Within r2SCAN + spin-orbit coupling, hole-type charge carriers in αII-oxovanadium(V) phosphate (remark: The holes are so heavy that they may hop rather than move in bands, which the calculation assumes) is found to have a (PF/τ)_max (300 K) of 23 ×10¹⁰ W/(m K² s), a (PF/τ)_max (600 K) of 28 ×10¹⁰ W/(m K² s) and a (PF/τ)_max (900 K) of 29 ×10¹⁰ W/(m K² s).